ZrAu2Al (space group P63/mmc), (10-10) surface, 11.5 Å film; DFT (r2SCAN); nearest-neighbor distance averaged over all atoms: 2.688 Å; distance between the top and bottom atomic planes of the slab: 9.950 Å; shortest interatomic distance: 2.569 Å
(0001)-oriented MgMn2F6 surface (space group R-3), 20.3 Å film; DFT (r2SCAN); nearest-neighbor distance averaged over all atoms: 1.989 Å; shortest interatomic distance: 1.892 Å
Fe2Ni (space group Cmcm), (001) surface, 6.8 Å film; DFT (PBEsol); nearest-neighbor distance averaged over all atoms: 2.417 Å; distance between the top and bottom atomic planes of the slab: 5.139 Å; shortest interatomic distance: 2.407 Å
Hf4TiC5, film with its surfaces parallel to the (100) planes, about 7 Å thick ({310} on the underlying cubic axes), with Si for the outermost C; DFT (PBEsol); nearest-neighbor distance averaged over all atoms: 2.117 Å; thickness excluding van der Waals radii: 6.870 Å; distance from a substituted site to the nearest host atom in the film: 1.905 Å
MgZnIn, film with its surfaces parallel to the (11-20) planes, about 9 Å thick, with Sn for the outermost In; DFT (PBEsol); nearest-neighbor distance averaged over all atoms: 2.824 Å; thickness excluding van der Waals radii: 7.775 Å; distance from a substituted site to the nearest host atom in the film: 2.778 Å
(10-10)-oriented Zr3RuRh2 surface (space group P-3m1), 11.9 Å film; DFT (r2SCAN); nearest-neighbor distance averaged over all atoms: 2.697 Å; distance between the top and bottom atomic planes of the slab: 10.55 Å; shortest interatomic distance: 2.575 Å
(110)-oriented MgCo3Al2 surface (space group P4/mmm), 6.1 Å film; DFT (PBEsol); nearest-neighbor distance averaged over all atoms: 2.417 Å; distance between the top and bottom atomic planes of the slab: 4.585 Å; shortest interatomic distance: 2.316 Å
(001)-oriented Zr4Al surface (space group I4/m), 4.2 Å film; DFT (r2SCAN); nearest-neighbor distance averaged over all atoms: 2.864 Å; distance between the top and bottom atomic planes of the slab: 2.105 Å; shortest interatomic distance: 2.856 Å
MgTmSn (space group I4/mmm), (100) surface, 4.4 Å film; DFT (PBEsol); nearest-neighbor distance averaged over all atoms: 2.980 Å; distance between the top and bottom atomic planes of the slab: 2.250 Å; shortest interatomic distance: 2.939 Å
RhPt (space group P4/nmm), (001) surface, 7.7 Å film; DFT (r2SCAN); nearest-neighbor distance averaged over all atoms: 2.675 Å; distance between the top and bottom atomic planes of the slab: 5.609 Å; shortest interatomic distance: 2.640 Å
(11-20)-oriented NiAu2Sb6 surface (space group P-31m), 13.6 Å film; DFT (r2SCAN); nearest-neighbor distance averaged over all atoms: 2.607 Å; distance between the top and bottom atomic planes of the slab: 12.51 Å; shortest interatomic distance: 2.444 Å
(100)-oriented Ga2AlN2P surface (space group Imm2), 10.2 Å film; hybrid DFT (HSE06); nearest-neighbor distance averaged over all atoms: 1.954 Å; distance between the top and bottom atomic planes of the slab: 9.562 Å; shortest interatomic distance: 1.792 Å
(001)-oriented InGa2AlO6 surface (space group C2/c), 10.4 Å film; hybrid DFT (HSE06); nearest-neighbor distance averaged over all atoms: 1.838 Å; distance between the top and bottom atomic planes of the slab: 9.699 Å; shortest interatomic distance: 1.728 Å
Sc6PtSe5 (space group C2/m), (010) surface, 11.5 Å film; DFT (r2SCAN); nearest-neighbor distance averaged over all atoms: 2.625 Å; distance between the top and bottom atomic planes of the slab: 9.956 Å; shortest interatomic distance: 2.488 Å
(010)-oriented Pd13Sn2 surface (space group P-1), 11.9 Å film; DFT (r2SCAN); nearest-neighbor distance averaged over all atoms: 2.731 Å; distance between the top and bottom atomic planes of the slab: 10.54 Å; shortest interatomic distance: 2.690 Å
Ta2WCu, film with its surfaces parallel to the (110) planes, about 9 Å thick, with Rh for the outermost Cu; DFT (PBEsol); nearest-neighbor distance averaged over all atoms: 2.641 Å; thickness excluding van der Waals radii: 6.794 Å; distance from a substituted site to the nearest host atom in the film: 2.586 Å
Ba2SeTe (space group Pmmn), (010) surface, 16.9 Å film; hybrid DFT (HSE06); nearest-neighbor distance averaged over all atoms: 3.349 Å; distance between the top and bottom atomic planes of the slab: 13.94 Å; shortest interatomic distance: 3.284 Å
MnPt2Al, (110) film, about 12 Å thick, with Zn for the outermost Al; DFT (PBEsol); nearest-neighbor distance averaged over all atoms: 2.591 Å; thickness excluding van der Waals radii: 10.65 Å; distance from a substituted site to the nearest host atom in the film: 2.636 Å
(001)-oriented NaMoF6 surface (space group Fm-3m), 4.2 Å film; DFT (r2SCAN); nearest-neighbor distance averaged over all atoms: 1.928 Å; distance between the top and bottom atomic planes of the slab: 3.677 Å; shortest interatomic distance: 1.838 Å
Ni2CuAl5 (space group R3m), (11-20) surface, 5.6 Å film; DFT (r2SCAN); nearest-neighbor distance averaged over all atoms: 2.420 Å; distance between the top and bottom atomic planes of the slab: 4.348 Å; shortest interatomic distance: 2.298 Å
(0001)-oriented Pt2AuTe3 surface (space group P-3m1), 10.2 Å film; DFT (r2SCAN); nearest-neighbor distance averaged over all atoms: 2.660 Å; distance between the top and bottom atomic planes of the slab: 8.045 Å; shortest interatomic distance: 2.631 Å
(100)-oriented AuAsTe surface (space group P21/c), 12.3 Å film; DFT (PBEsol); nearest-neighbor distance averaged over all atoms: 2.618 Å; distance between the top and bottom atomic planes of the slab: 9.895 Å; shortest interatomic distance: 2.566 Å
SrNiGe3 (space group I4mm), (100) surface, 6.5 Å film; DFT (r2SCAN); nearest-neighbor distance averaged over all atoms: 2.546 Å; distance between the top and bottom atomic planes of the slab: 4.525 Å; shortest interatomic distance: 2.298 Å
(101)-oriented Sr2Cu6As5 surface (space group I4/mmm), 12.4 Å film; DFT (r2SCAN); nearest-neighbor distance averaged over all atoms: 2.528 Å; distance between the top and bottom atomic planes of the slab: 12.24 Å; shortest interatomic distance: 2.357 Å